First-principles data

amorphous InGaZnO4 of low density (5.24 g/cm³), Zn atom (bonded to 4 O; 2.44 Å from the defect) at interstitial H (charge -1; as a hydroxyl; nearest metals Zn at 2.4 Å, Ga at 2.6 Å, In at 2.6 Å, In at 2.7 Å and Ga at 2.9 Å)
functional: LAK on r2SCAN geometries
remark: such values missed their lab check; a learned potential made the glass; metals trap two of the electrons, and in HSE06 such forms are almost never as stable as charge +1
quadrupole coupling C_Q of ⁶⁷Zn: 12.9 MHz